First-principles data

Formula, Symmetry, Theory, Total magnetic moment per atom [μB per atom]
Cu12GeV4Te16, I-43m, r2SCAN, 0.00